1. reaction Ru(dmpd)2* + O* → Ru(CH3C(CH)CHC(CH2)CH3)(dmpd)* + OH* on Ru(0001), dmpd: 2,4-dimethylpentadienyl: harmonic transition-state theory on r²SCAN+rVV10//rev-vdW-DF2 (remark: the same calculation in rev-vdW-DF2 missed its lab check on barriers; a lower path, on which other bonds change too, may exist; the barrier may be far too high, as the path may not begin at the reactant's lowest pose) log10 k_fwd (s⁻¹ per site, unit coverages) at 200 °C -3.4, log10 k_fwd (s⁻¹ per site, unit coverages) at 300 °C -0.5, log10 k_fwd (s⁻¹ per site, unit coverages) at 400 °C 1.6
2. Al(CH3CH(CH2)CH3)3 adsorbed on Al-terminated RuAl(100) precovered with 1.2 chd per nm², 1.61 nm² cell, chd: 1,3-cyclohexadiene: rev-vdW-DF2 (remark: this method missed its lab check on clean surfaces; it binds differently on the clean surface) change in adsorption energy relative to the clean surface (positive = weaker binding) 0.64 eV
3. product complex for the gas-phase ligand-exchange reaction Ti(CH₃)₂I₂ + Al(CH₃)₃ → Ti(CH₃)₃I + Al(CH₃)₂I, multiplicity: singlet: ωB97X-D3(BJ) relative entropy at 298 K and 1 bar (vs. separated reactants) -170.9 J/(mol K), length of the extra iodine-aluminum bond connecting the two reaction partners 2.64 Å, Mayer bond order for the additional inter-reactant I-Al bond 0.59, q_Hirshfeld (first reactant fragment) 0.09 e
4. structurally rearranged, initially clean (001) face of monoclinic ZrO₂ with 2.8 oxygen atoms per square nanometer each replaced by 2 Br, 1.07 nm² slab cell: RPBE//r²SCAN+rVV10 (remark: a rebuilt layer, which a real surface needn't reach) ΔV_vac relative to the unmodified surface, referenced to the bulk-like potential in the slab interior 0.32 eV